Zr6CI12 in R-3, neutral I vacancy (2-fold site), 38-atom cell
functional: SCAN0
calculated widest gap near the Fermi level: 1.507 eV
calculated gap between filled and empty levels: 1.507 eV
net spin moment of the cell: 1 μB
largest spin moment on one atom: 0.335 μB

magnesium metasilicate post-perovskite in Cmcm
functional: GW (G₀W₀@r2SCAN)
calculated widest gap near the Fermi level: 7.872 eV
calculated gap between filled and empty levels: 7.872 eV
observed: MgSiO3 (enstatite, Pbca): band gap 8.8 eV (300 K, normal-incidence specular reflectance)

La2Pd4Zn3In in P-4m2, neutral La interstitial, 30-atom cell, from the pure elements
functional: HSE06
remark: doubtful: it includes the strain energy of another functional's geometry
formation energy: 3.4 eV

3R-Lu2CCl2, atomically thin sheet, number of layers: 2
functional: LDA
hole mass (harmonic mean over directions): 0.707 m_e

B4PAsSb2 in Pmm2
functional: SOGGA
calculated gap between filled and empty levels: 0.132 eV

CsAgTeS3 in P21/c, substitutional phosphorus impurity at the sulfur site (site 3 of 3), 1 of 12 replaced
functional: M11
remark: doubtful
calculated widest gap near the Fermi level: 5.483 eV
observed: undoped CsAgTeS3 (β-KAgTeS3 type): band gap 2.4 eV

ZrNb2Te6 in C2/m
functional: optB86b-vdW
density of states within about 0.2 eV of the Fermi level: 0.547 states/eV per atom

Zr6AuSn in Pm-3, Bi substituting for Sn, 1 in 4
functional: optB88-vdW
remark: doubtful: it includes the strain energy of another functional's geometry
substitution energy: 0.7 eV

In2Ga4PAs5 in Cm, Pb substituting for In (next to 2 As and 2 P), 1 in 6
functional: SevenNet-l3i5 (machine-learned potential)
substitution energy: 0.9 eV

ordered Fr2MgSe1.5S0.5 in Cm
functional: PBEsol
formation energy: -1.2 eV/atom

Ba2CuO3 in Immm, substitutional cerium impurity at the barium site, 1 of 10 replaced
functional: PBEsol
substitution energy: -2.1 eV

SnAl2O4 in Ama2, neutral vacant tin site, relative to the pure elements, supercell of 42 atoms
functional: r2SCAN
formation energy: 4.6 eV

La4Pt in I4/m, substitutional silver impurity at the platinum site, 1 of 5 replaced
functional: optB88-vdW
density of states within about 0.4 eV of the Fermi level: 1.412 states/eV per atom

ordered Hf0.8Zr0.2S1.2Se0.8 in P3m1, substitutional tellurium impurity at the selenium site (site 2 of 4), 1 of 12 replaced
functional: HSE06+D3(BJ)
calculated widest gap near the Fermi level: 0.836 eV
calculated gap between filled and empty levels: 0.836 eV

Ca4MgTe5 in R-3m
functional: LDA
hole mass (harmonic mean over directions): 0.340 m_e

Sr3InRhO6 in R-3c, substitutional ruthenium impurity at the rhodium site, 1 of 4 replaced
functional: r2SCAN
remark: doubtful: the run may have ended in a false, metastable or unconverged electronic or spin state
calculated widest gap near the Fermi level: 1.101 eV
calculated gap between filled and empty levels: 0.000 eV